Computed values

DFT (r2SCAN) predicts that the (010) surface of TiTaSi2 (P-6m2) (4.4 Å film) has an average DOS within approximately ±0.2 eV of the Fermi level of 0.835 states/eV per atom.
DFT (r2SCAN) gives a (100)-oriented monoclinic CoGe surface (16.9-Å-thick slab) an average DOS within approximately ±0.2 eV of the Fermi level of 0.568 states/eV per atom.
DFT-PBEsol predicts that a (100)-oriented NiSi surface (Pmmn) (5.9-Å-thick slab) has an average DOS within approximately ±0.2 eV of the Fermi level of 0.357 states/eV per atom.
LDA+SOC predicts that a freestanding sheet of TaSnS$_3$Se (Pm) (2-layer stack) has an average DOS within approximately ±0.2 eV of the Fermi level of 0.401 states/eV per atom.
DFT-PBEsol predicts that a (100)-oriented ScTaB$_2$ surface (Pmn2$_1$) (9.4-Å-thick slab) has an average DOS within approximately ±0.2 eV of the Fermi level of 0.548 states/eV per atom.
DFT-PBE gives a (010)-oriented W$_3$GeSi$_5$ surface (Cm) (6.8-Å-thick slab) an average DOS within approximately ±0.2 eV of the Fermi level of 0.677 states/eV per atom.
DFT (LDA) predicts that In$_2$PSb (R3m) has an average DOS within approximately ±0.2 eV of the Fermi level of 0.043 states/eV per atom.
PW91 predicts that a (101)-oriented WMoSi$_4$ surface (P4/mmm) (11.9-Å-thick slab) has an average DOS within approximately ±0.2 eV of the Fermi level of 0.434 states/eV per atom.